Computed values

Q: What does r²SCAN+rVV10 give for CoMn2O4 (cobalt manganite) in I41/amd, #141?
A: The net spin moment is 0.7 μ_B/atom.
As measured, CoMn2O4 (spinel) has a saturation moment per atom of 0.014 μB (4 K).

Q: What does GGA-PBE give for Sr2FeMoO6 (strontium ferromolybdate) in I4/m, #87?
A: The net spin moment is 0.4 μ_B/atom.
Experimentally, it has a saturation moment per atom of 0.3 μB (double perovskite, approximate, low temperature).

Task: estimate the r²SCAN result for WMo2B2 in P4/mbm.
Answer: net spin moment 0.0 μ_B/atom

Q: What does r²SCAN give for Na2TiTeO6 in R-3, #148?
A: The net spin moment is 0.0 μ_B/atom.

Q: What does r²SCAN give for Y6NiAl2 in Immm?
A: The net spin moment is 0.0 μ_B/atom.

Task: estimate the r²SCAN+rVV10 result for Ge3Mo4S11 in P3.
Answer: net spin moment 0.0 μ_B/atom

Q: What does r²SCAN+rVV10 give for Li3Y2As2P in P-3m1?
A: The net spin moment is 0.0 μ_B/atom.

Task: estimate the GGA-PBE result for CrVCl6 in R-3.
Answer: net spin moment 0.6 μ_B/atom